Formula, Case, Functional, Density of states within about 0.2 eV of the Fermi level [states/eV per atom]
B1 aluminum arsenide, "(001) surface, 10.5 Å film", r2SCAN+D4, 0.348